Computed values

[r²SCAN with HSE06 band edges] o-HfO2 in Pca21, no. 29, Si_{Hf} center (remark: a further charge may be stable): highest stable charge = 0.00 e, lowest stable charge = -2 e